Q: What does optPBE-vdW give for CaMoN2 (space group P63/mmc)?
A: The lowest zone-center optical phonon frequency (negative if imaginary) is 113.6 cm⁻¹.

Task: estimate the r²SCAN result for YAgO (space group P4/nmm).
Answer: lowest zone-center optical phonon frequency (negative if imaginary) 46.40 cm⁻¹

Task: estimate the LDA result for cesium hexafluoroosmate(V) (space group R-3m).
Answer: lowest zone-center optical phonon frequency (negative if imaginary) -51.59 cm⁻¹

Task: estimate the PET-OMAD-S (machine-learned potential) result for TiPd2 (space group I4/mmm).
Answer: lowest zone-center optical phonon frequency (negative if imaginary) 141.4 cm⁻¹

Q: What does PET-OMat-S (machine-learned potential) give for YAsTe (space group P4/nmm) (under 1.5 GPa pressure)?
A: The lowest zone-center optical phonon frequency (negative if imaginary) is -55.84 cm⁻¹.

Q: What does PET-OMat-S (machine-learned potential) give for MnFe2Al3 (space group P4/mmm)?
A: The lowest zone-center optical phonon frequency (negative if imaginary) is 165.2 cm⁻¹.

Task: estimate the r²SCAN result for Pd10ZnHg (space group C2/m).
Answer: lowest zone-center optical phonon frequency (negative if imaginary) 79.35 cm⁻¹

Task: estimate the HSE06 result for Sr2SnPbSi (space group Pm).
Answer: lowest zone-center optical phonon frequency (negative if imaginary) 51.08 cm⁻¹